Computed values

## As1 Rb1 S2 (Cc, #9), +2% biaxial strain in the (010) plane
PBEsol results
V/N: 32 Å³/atom

## orthorhombic VNi (Cmmm, no. 65)
HISS results
remark: doubtful: it relaxed to a cell whose proportions differ from the given one's by over 8%
calculated band gap E$_{g}$: 0.0 eV

## tetragonal Hf$_{2}$TaNi (P4/mmm, no. 123)
PBEsol results
enthalpy of formation: -0.2 eV atom⁻¹

## CdY3N (Pm-3m)
PBEsol results
isotropically averaged Drude plasma energy: 2.238 eV
orientation-averaged ρλ product: 27.02 10⁻¹⁶ Ω m²
ν$_{VRH}$: 0.212
polycrystalline P-wave velocity: 5.346 km s⁻¹
transverse sound velocity v$_{t}$ of the polycrystalline aggregate: 3.231 km s⁻¹
Debye temperature (elastic): 381.3 K

## orthorhombic cadmium hafnate (Cmcm, no. 63), in the CaHfO$_{3}$ lattice
HSE06 results
calculated smallest direct gap: 4.035 eV

## tetragonal LaIn$_{2}$Al (P4/mmm, no. 123)
PBEsol results
remark: doubtful
average Fermi velocity: 6.028 10⁵ m/s

## tetragonal Sn$_{2}$CuIn (P4/mmm, no. 123)
PBEsol results
remark: doubtful
average Fermi velocity: 10.71 10⁵ m/s

## TiTaSi4 (F222)
r2SCAN results
enthalpy of formation: -0.5 eV atom⁻¹